formula  case  method  shortest bond from adsorbate In to surface O [Å]  largest adsorption-induced change in In-C bond length [Å]
InMe3 adsorbed on hydroxylated α-Al2O3(0001), with 15.3 bridging OH per nm²  coverage 0.73 per nm², intact  r2SCAN+rVV10  2.33  0.032